DFT results

Compound	Space group	System	Theory	Result	lab value
L12 NiFe3	Pm-3m	biaxial ε_∥ = -3.6%, (111) plane	PBEsol	cell length a 3.416 Å; calculated density 9.441 g/cm3; avg. NN distance r_NN 2.374 Å; smallest first-neighbour distance of iron 2.374 Å; maximum first-shell bond length around iron 2.456 Å; ε_zz (z normal to the (111) plane) 1.304 %	-
defect chalcopyrite mercury indium selenide	-	biaxial ε_∥ = -1.5%, (001) plane	PBE	cell length a 5.928 Å; length of lattice vector c 11.99 Å; calculated density 5.881 g/cm3; avg. NN distance r_NN 2.648 Å; smallest first-neighbour distance of indium 2.636 Å; maximum first-shell bond length around indium 2.644 Å	unstrained HgIn2Se4 (I-4): density 6.2 g/cm³; unstrained HgIn2Se4 (defect chalcopyrite, I-4): a = 5.764, c = 11.8 Å (298 K)
NiCoGeSi	Pmn21	+1.2% [010] uniaxial strain	LDA	cell length a 3.160 Å; b 5.272 Å; length of lattice vector c 5.751 Å; calculated density 7.569 g/cm3; avg. NN distance r_NN 2.266 Å; smallest first-neighbour distance of germanium 2.308 Å	-
Rb4TiPtBr12	P-3m1	-1.6% biaxial strain in the (0001) plane	PBEsol	cell length a 7.143 Å; length of lattice vector c 12.71 Å; calculated density 4.563 g/cm3; avg. NN distance r_NN 2.719 Å; smallest first-neighbour distance of bromine 2.470 Å; maximum first-shell bond length around bromine 2.497 Å	-
Zr2HfN3	P-3m1	biaxial ε_∥ = -3%, (0001) plane	PBEsol	cell length a 3.105 Å; length of lattice vector c 8.077 Å; calculated density 9.924 g/cm3; avg. NN distance r_NN 2.226 Å; smallest first-neighbour distance of nitrogen 2.209 Å; maximum first-shell bond length around nitrogen 2.274 Å	-
silver aluminum ditelluride	P4/mmm	at 1 GPa	PBE	cell length a 4.128 Å; length of lattice vector c 5.778 Å; calculated density 6.577 g/cm3; avg. NN distance r_NN 2.889 Å; mean distance d_avg of the 6 nearest atoms from the Al site 2.909 Å	-
ordered Ge0.5Si0.5O2	Cc	biaxial ε_∥ = -1.6%, (001) plane	PBE	cell length a 5.036 Å; b 8.738 Å; length of lattice vector c 8.549 Å; calculated density 2.910 g/cm3; smallest first-neighbour distance of oxygen 1.634 Å; ε_zz (z normal to the (001) plane) 0.433 %	-
ZnCoAsBr	R3m	biaxial ε_∥ = -2.4%, (0001) plane	PBEsol	cell length a 3.414 Å; length of lattice vector c 22.40 Å; calculated density 6.150 g/cm3; avg. NN distance r_NN 2.305 Å; smallest first-neighbour distance of bromine 2.365 Å; maximum first-shell bond length around bromine 2.581 Å	-
CuBa2Se3	P-6	at 4.5 GPa	r2SCAN	cell length a 7.357 Å; length of lattice vector c 4.406 Å; calculated density 4.624 g/cm3; avg. NN distance r_NN 2.522 Å; smallest first-neighbour distance of barium 3.001 Å; maximum first-shell bond length around barium 3.118 Å	-
L12 Ni3Cu	-	-	PBEsol	cell length a 3.486 Å; calculated density 9.395 g/cm3; avg. NN distance r_NN 2.465 Å; smallest first-neighbour distance of nickel 2.465 Å; maximum first-shell bond length around nickel 2.465 Å	-
4H-carborundum	-	biaxial ε_∥ = +2%, (0001) plane	PBE	cell length a 3.156 Å; length of lattice vector c 10.09 Å; calculated density 3.060 g/cm3; avg. NN distance r_NN 1.905 Å; smallest first-neighbour distance of carbon 1.902 Å; maximum first-shell bond length around carbon 1.925 Å	unstrained SiC (4-layer polytype, P63mc): density 3.2 g/cm³ (ceramic, sintered, mixed 4H/6H, powder with 1.69 wt% O); unstrained SiC (4H, P63mc): a = 3.081, c = 10.085 Å
CrMoC2	R-3m	-	PBE	cell length a 3.032 Å; length of lattice vector c 14.48 Å; calculated density 7.428 g/cm3; avg. NN distance r_NN 2.106 Å; smallest first-neighbour distance of molybdenum 2.170 Å; maximum first-shell bond length around molybdenum 2.170 Å	-
TmMg3	Pm-3m	-	PBEsol	cell length a 4.663 Å; calculated density 3.961 g/cm3; avg. NN distance r_NN 3.297 Å	-
ordered In0.5Ga0.5S	P-3m1	-	PBE+D3(BJ)	cell length a 3.723 Å; length of lattice vector c 15.87 Å; calculated density 4.334 g/cm3; avg. NN distance r_NN 2.442 Å; smallest first-neighbour distance of gallium 2.385 Å; maximum first-shell bond length around gallium 2.626 Å	-
CaFe2S4	I41/amd	at 6 GPa	PBE	cell length a 6.270 Å; length of lattice vector c 11.65 Å; calculated density 4.061 g/cm3; avg. NN distance r_NN 2.342 Å; smallest first-neighbour distance of sulfur 2.300 Å; maximum first-shell bond length around sulfur 2.302 Å	-
Ru3Mo3P2	Pm	-	PBEsol	cell length a 5.061 Å; b 2.965 Å; length of lattice vector c 7.483 Å; calculated density 9.656 g/cm3; avg. NN distance r_NN 2.423 Å; angle between the a and c axes of the conventional cell 90.55 degrees	-